DFT results

* MgGeAs2 (Pna2_1, orthorhombic): BLYP+D3 electron effective mass m* 0.07 m_e
* rutile (TiO2), sheared by +4.5% between the [001] and [100] axes: GGA-PBE (remark: doubtful) electron effective mass m* 0.86 m_e [observed: unstrained TiO2 (anatase, I41/amd): electron mass = 1 m_e (single crystal)]
* AlB7N8 (Cmm2, orthorhombic): GFN1-xTB (tight binding) (remark: doubtful) electron effective mass m* 1.20 m_e
* 2H-SiC (P6_3mc, hexagonal), [0001] axis strained uniaxially by -1.5%: WC electron effective mass m* 0.35 m_e [observed: unstrained SiC (alpha, wurtzite, P63mc): electron mass = 0.6 m_e (300 K)]
* NaCl-type SrTe, (001) plane strained biaxially by +1.5%: GGA-PBEsol (remark: doubtful) electron effective mass m* 0.35 m_e
* ordered W0.5Mo0.5SeTe (P-6m2, hexagonal): rev-vdW-DF2 (remark: doubtful) electron effective mass m* 0.47 m_e
* ordered Sn0.5Ge0.5SSe, freestanding sheet: GGA-PBEsol (remark: doubtful) electron effective mass m* 0.36 m_e
* ordered Mg0.5Zn0.5HfO3 (R3, rhombohedral): optB88-vdW+U electron effective mass m* 0.44 m_e
* Na2O (Pnma): r²SCAN electron effective mass m* 0.35 m_e
* Ge4SSeTe2 (Pm), +2.25% shear strain between [100] and [010]: GGA-PBE (remark: doubtful: the gap is so narrow that the bands may be inverted) electron effective mass m* 0.31 m_e
* tin zinc oxide Sn5ZnO6 (Cm, monoclinic): LDA electron effective mass m* 0.61 m_e
* K2Se3 (Cmc21), -3% biaxial strain in the (010) plane, other dimensions held: LDA electron effective mass m* 0.55 m_e
* ordered W0.5Mo0.5Te2 (P-6m2, hexagonal): rev-vdW-DF2 electron effective mass m* 0.46 m_e
* sodium arsenide NaAs (P2_12_12_1, orthorhombic), pressure: 2 GPa: TPSS electron effective mass m* 0.30 m_e
* YGaSc2Al2N6 (C2): GGA-PBEsol electron effective mass m* 0.41 m_e
* ordered Ge0.5Si0.5C (P-4m2, tetragonal), (001) plane strained biaxially by -1.5%: GGA-PBE electron effective mass m* 0.31 m_e